Relaxed structures from a DFT study of Au on Si's site next to B on Si's site in Si (Fd-3m)

They can include metastable forms and reference structures, such as a clean host or a free molecule. Learned potentials proposed many of the starting structures, and made any amorphous part.

A periodic cell (AuBSi254), relaxed in r2SCAN:
256
Lattice="-10.8885 10.8885 10.8885 10.8885 -10.8885 10.8885 10.8885 10.8885 -10.8885" pbc="T T T"
Si 10.867 8.158 -8.158
Si 9.508 6.801 -6.801
Si 6.797 9.526 -6.798
Si 12.228 9.533 -6.818
Si 9.511 12.251 -6.797
Si 5.441 5.409 -5.409
Si 10.885 5.448 -5.448
Si 8.154 8.161 -5.436
Si 5.441 10.891 -5.435
Si 10.875 10.887 -5.447
Si 8.157 13.617 -5.435
Si 9.532 4.083 -4.083
Si 14.974 4.119 -4.119
Si 6.799 6.796 -4.072
Si 12.25 6.81 -4.092
Si 4.084 9.526 -4.074
Si 9.519 9.527 -4.081
Si 6.798 12.256 -4.074
Si 4.079 15.005 -4.051
Si 4.081 4.03 -4.03
Si 10.923 2.737 -2.737
Si 16.33 2.745 -2.744
Si 2.717 5.425 -2.708
Si 8.164 5.434 -2.718
Si 13.619 5.459 -2.732
Si 5.441 8.161 -2.713
Si 10.886 8.167 -2.726
Si 2.721 10.89 -2.717
Si 8.161 10.89 -2.718
Si 5.441 13.622 -2.712
Si 2.729 16.383 -2.68
Si 5.44 2.633 -2.633
Si 9.583 1.375 -1.375
Si 14.977 1.373 -1.373
Si 20.393 1.36 -1.36
Si 6.808 4.065 -1.352
Si 12.27 4.095 -1.365
Si 4.079 6.796 -1.356
Si 9.528 6.802 -1.361
Si 6.803 9.526 -1.357
Si 4.08 12.256 -1.356
Si 1.358 14.987 -1.358
Si 4.03 1.264 -1.263
Si 1.353 20.391 -1.309
Si 10.915 0 0
Si 16.331 0.003 -0.003
Si 21.751 0 0
Si 2.688 2.69 0.027
Si 8.217 2.727 -0.02
Si 13.622 2.729 0
Si 19.041 2.729 -0.001
Si 5.442 5.43 0.001
Si 10.905 5.453 -0.004
Si 2.714 8.162 -0.003
Si 8.167 8.163 0.001
Si 5.443 10.891 0.001
Si 2.718 13.622 0.001
Au 5.281 -0.258 0.258
Si 6.895 1.297 1.264
B 3.827 -1.412 1.412
Si 9.566 -1.367 1.367
Si 14.975 -1.366 1.366
Si 20.399 -1.365 1.366
Si 1.353 1.309 1.386
Si 12.268 1.364 1.364
Si 17.686 1.369 1.368
Si -1.365 4.073 1.367
Si 4.083 4.054 1.35
Si 9.555 4.09 1.363
Si 14.976 4.093 1.366
Si 1.358 6.796 1.36
Si 6.804 6.797 1.357
Si 12.257 6.814 1.364
Si -1.362 9.527 1.361
Si 4.081 9.524 1.356
Si 9.527 9.528 1.362
Si 1.358 12.254 1.358
Si 6.804 12.256 1.359
Si 4.078 14.992 1.357
Si 1.34 17.706 1.355
Si 5.285 -2.513 2.514
Si 2.765 -0.159 2.609
Si 5.445 2.628 2.642
Si 10.912 -2.73 2.73
Si 16.33 -2.736 2.736
Si 8.195 -0.012 2.717
Si 13.621 0.002 2.732
Si 19.042 -0.001 2.726
Si -0.003 2.7 2.726
Si 10.906 2.724 2.724
Si 16.331 2.738 2.738
Si -2.724 5.445 2.729
Si 2.722 5.425 2.714
Si 8.166 5.43 2.713
Si 13.616 5.453 2.73
Si -0.001 8.163 2.723
Si 5.444 8.16 2.717
Si 10.887 8.165 2.726
Si -2.722 10.888 2.726
Si 2.724 10.891 2.714
Si 8.163 10.89 2.72
Si -0.003 13.615 2.722
Si 5.441 13.624 2.711
Si 2.708 16.354 2.71
Si 4.074 -4.001 4.002
Si 6.746 -1.355 4.005
Si 4.057 1.284 4.002
Si 6.804 4.028 4.033
Si 9.519 -4.075 4.075
Si 14.972 -4.106 4.106
Si 12.264 -1.365 4.092
Si 9.546 1.363 4.082
Si 14.973 1.373 4.098
Si -4.088 4.106 4.108
Si 1.356 4.07 4.077
Si 12.258 4.091 4.091
Si -1.364 6.806 4.091
Si 4.083 6.791 4.071
Si 9.524 6.798 4.083
Si -4.084 9.532 4.092
Si 1.369 9.524 4.075
Si 6.805 9.524 4.08
Si -1.361 12.25 4.087
Si 4.087 12.256 4.071
Si -4.089 14.961 4.093
Si 1.361 14.981 4.079
Si 5.433 -5.387 5.388
Si 10.879 -5.442 5.442
Si 2.708 -2.71 5.423
Si 8.13 -2.704 5.394
Si 5.438 0.003 5.416
Si 10.898 -0.003 5.447
Si 2.729 2.68 5.394
Si 8.167 2.711 5.433
Si 0.001 5.44 5.442
Si 5.443 5.406 5.409
Si 10.889 5.447 5.449
Si 2.728 8.159 5.435
Si 8.165 8.16 5.444
Si 0.016 10.893 5.436
Si 5.442 10.891 5.434
Si 2.731 13.621 5.43
Si 13.616 -2.731 5.457
Si 13.617 2.741 5.464
Si -5.446 5.48 5.482
Si -2.723 8.175 5.459
Si -5.447 10.888 5.459
Si 10.877 10.885 5.45
Si -2.724 13.607 5.455
Si 9.517 -6.801 6.802
Si 6.798 -4.067 6.782
Si 12.246 -4.094 6.81
Si 4.078 -1.356 6.786
Si 9.507 -1.363 6.779
Si 1.358 1.358 6.79
Si 6.8 1.352 6.79
Si 12.252 1.367 6.811
Si -1.365 4.09 6.809
Si 4.079 4.051 6.773
Si 9.523 4.08 6.799
Si 1.369 6.797 6.798
Si 6.8 6.781 6.782
Si 12.245 6.812 6.819
Si -6.806 9.538 6.834
Si -1.334 9.525 6.799
Si 4.087 9.523 6.795
Si 9.524 9.522 6.816
Si -4.081 12.241 6.823
Si 1.381 12.254 6.793
Si 6.798 12.257 6.794
Si -4.085 6.856 6.86
Si 2.728 5.424 8.148
Si 10.868 -8.17 8.17
Si 8.155 -5.433 8.153
Si 5.441 -2.711 8.153
Si 10.874 -2.723 8.154
Si 2.718 -0.001 8.156
Si 8.165 0.001 8.157
Si 0.002 2.722 8.16
Si 5.441 2.713 8.155
Si 10.89 2.729 8.167
Si 8.157 5.435 8.16
Si -2.722 5.456 8.178
Si 0.018 8.164 8.165
Si 5.442 8.151 8.151
Si 10.885 8.163 8.189
Si -8.2 10.862 8.198
Si -2.671 10.909 8.162
Si 2.733 10.889 8.16
Si 8.152 10.89 8.16
Si -5.443 8.247 8.261
Si 6.798 -6.794 9.52
Si 12.233 -6.82 9.532
Si 4.087 -4.071 9.522
Si 9.52 -4.084 9.522
Si 1.358 -1.358 9.524
Si 6.804 -1.359 9.521
Si 12.24 -1.363 9.521
Si -1.362 1.366 9.526
Si 4.08 1.356 9.521
Si 9.526 1.362 9.523
Si -4.089 4.098 9.536
Si 1.364 4.078 9.522
Si 6.798 4.074 9.521
Si -1.342 6.806 9.526
Si 4.085 6.79 9.516
Si 9.511 6.797 9.527
Si 1.38 9.525 9.525
Si 6.797 9.521 9.52
Si -6.831 6.887 9.605
Si -3.993 9.624 9.592
Si 5.442 -5.434 10.887
Si 10.877 -5.45 10.892
Si 2.724 -2.714 10.886
Si 8.163 -2.72 10.887
Si -0.003 0.002 10.888
Si 5.443 0 10.887
Si 10.885 0.001 10.887
Si -2.723 2.732 10.887
Si 2.721 2.717 10.888
Si 8.161 2.718 10.887
Si 0.01 5.442 10.892
Si 5.441 5.435 10.887
Si 10.875 5.447 10.89
Si -5.451 5.472 10.886
Si -2.693 8.172 10.901
Si 2.733 8.157 10.886
Si 8.154 8.163 10.889
Si -8.124 8.28 11.047
Si -4.142 6.883 12.243
Si 6.805 -4.08 12.253
Si 4.081 -1.356 12.253
Si 1.351 1.368 12.252
Si 6.803 1.357 12.251
Si -1.381 4.11 12.251
Si 4.083 4.074 12.252
Si 9.519 4.081 12.25
Si 1.375 6.797 12.254
Si 6.797 6.798 12.252
Si 5.444 -2.717 13.617
Si 2.714 0.003 13.615
Si -0.014 2.735 13.612
Si 5.441 2.713 13.617
Si 2.728 5.432 13.62
Si 8.154 5.436 13.616
Si -2.759 5.495 13.592
Si 4.083 -4.071 14.986
Si 1.358 -1.36 14.982
Si -1.368 1.367 14.973
Si 4.079 1.356 14.981
Si -4.09 4.107 14.956
Si 1.358 4.079 14.982
Si -2.734 2.736 16.322
Si 2.722 -2.714 16.352
Si 2.717 2.708 16.352
Si 1.345 1.357 17.709
